DFT results

| Crystal | Space group | Method | Remark | Result |
|---|---|---|---|---|
| CaSnB₁₂ | Fm3̄m, No. 225 | r2SCAN+SOC | - | r2SCAN band gap with spin-orbit coupling 0.49 eV |
| Zr₂PdBe₂ | P4/mbm, No. 127 | r2SCAN | - | ε2^inter(0.5 eV) 42; ε2^inter(0.75 eV) 52; ε2^inter(1 eV) 39; ε2^inter(1.25 eV) 23; ε2^inter(1.5 eV) 24; ε2^inter(2 eV) 24 |
| La₆Ag₅In | Cmmm, No. 65 | r2SCAN | metallic, and in good metals electrons carry most of the heat | Pugh's ratio B/G 3.15; longitudinal speed of sound 3.20 km s⁻¹; shear sound velocity 1.51 km s⁻¹; Debye velocity 1.70 km s⁻¹; Debye temperature TD 166 K; κph,min 0.37 W/(m K) |
| MnAuCl4 | C2/c | r2SCAN+U+rVV10 | - | atomic volume 28.2 Å^3/atom |
| ZrSn2Br8 | C2/m | r2SCAN+SOC | - | valence-band spin splitting 0.00 meV; k-linear spin-splitting coefficient of the valence band 0.00 eV Å; conduction band spin-splitting energy 0.00 meV; spin-splitting parameter α of the conduction band 0.00 eV Å |
| BaCrSn₂Cl₈ | P1̄, No. 2 | r2SCAN+U+rVV10 | - | net spin moment 0.00 Bohr magnetons per atom |
| La3AgIn3Ge2 | P-62m | r2SCAN | - | 450 nm reflectance 57 %; 550 nm reflectance 55 %; 633 nm reflectance 56 %; 650 nm reflectance 56 % |
| stannite CuZn2GaSe4 | I-42m | r2SCAN | - | shear elastic modulus 31.1 GPa; Young modulus 80.8 GPa; Poisson's ratio 0.30; density 5.41 g/cm^3; inverse volume compressibility 67.4 GPa; universal anisotropic index 0.80 |
| Y₈Si₃PS₄ | R3̄m, No. 166 | r2SCAN | - | electronic DOS at the Fermi energy 0.18 per eV per atom |
| Ba₃CaSe₄ | Cmmm, No. 65 | r2SCAN+rVV10 | - | C11 75.4 GPa; C12 14.7 GPa; C13 39.3 GPa; C22 99.3 GPa; C23 15.4 GPa; C33 73.6 GPa |
| Y₂Co₂SnGeC | Cm, No. 8 | r2SCAN | - | occupied Sn 5p band centre relative to EF -3.02 eV; electron occupation of the 4s subshell per germanium atom 1.4; occupied Ge 4s band centre relative to EF -9.13 eV; electron occupation of the 4p subshell per germanium atom 3.1; occupied Ge 4p band centre relative to EF -3.17 eV; electron occupation of the 2p subshell per carbon atom 3.3 |
| C₁₈H₁₃N₃O₃ | P1̄, No. 2 | r2SCAN+rVV10 shifted to the HSE06 gap | - | refractive index at 589 nm nearly normal to the bc plane 1.53; n (λ = 589 nm, E at 42° to b) 2.23; n(589 nm) at 32° from c 5.62 |